rVV10+SOC predicts that ErSeI (Pmmn) ((001) plane strained biaxially by +1%, remaining dimensions unchanged) (remark: not the ground state) has a net magnetic moment of 0.91 μB/atom.

DFT-PBEsol gives PuCo3C (Pm-3m) a net magnetic moment of 0.97 μB/atom.

TM predicts that Zr3MoSe6 (R-3) has a net magnetic moment of 0.16 μB/atom.

DFT (r2SCAN) gives RbSmO2 (R-3m) (-0.75% strain applied along the [0001] axis) a net magnetic moment of 1.25 μB/atom.

AK13 gives Ba6Ni5O15 (R32) a net magnetic moment of 0.08 μB/atom.

WC gives MgMn2SeTe2 (Immm) (remark: not the ground state) a net magnetic moment of 1.61 μB/atom.

AM05 gives Cu2MnTiS4 (Fmm2) (at the lattice parameters of Cu2MnZrS4) a net magnetic moment of 0.00 μB/atom.

PBEsol+SOC predicts that elpasolite Cs2NaSmCl6 (at a pressure of 2 GPa) has a net magnetic moment of 0.50 μB/atom.

DFT-PBEsol gives L21 ScCo2Sn a net magnetic moment of 0.26 μB/atom. In the lab, it shows a saturation moment per atom of 0.255 μB (at 4.2 or 5 K).

DFT-PBEsol gives PuRu (Pm-3m) (+2.4% uniaxial strain along [110]) (remark: doubtful) a net magnetic moment of 2.14 μB/atom.

PBEsol+SOC predicts that EuFCl (P4/nmm) (-1% strain applied along the [001] axis) has a net magnetic moment of 2.32 μB/atom.

PBEsol+SOC predicts that YMnTiSn2 (I-4m2) (remark: doubtful) has a net magnetic moment of 0.29 μB/atom.